Calculated properties

SnMg2SiP4 (I-4) by LDA -> electron band mass 0.51 m_0
Au2Rb2SeTe (Amm2) by PBEsol -> electron band mass 0.42 m_0
Au3La3AsP2H3 (R3) by r2SCAN -> electron band mass 0.22 m_0
ZrTeS4 (P2/m), 2D form, 3-layer stack by rVV10 (remark: doubtful) -> electron band mass 0.38 m_0
GaAl4PAs4 (Cm) by rSCAN (remark: doubtful) -> electron band mass 0.34 m_0
FrLiZnPo2 (I-4m2) by r2SCAN+D3(BJ)-ATM -> electron band mass 0.11 m_0
K2C4N4IBr (C2/m) by PBEsol -> electron band mass 1.52 m_0
SnSeO5 (C2/c) by r2SCAN -> electron band mass 0.45 m_0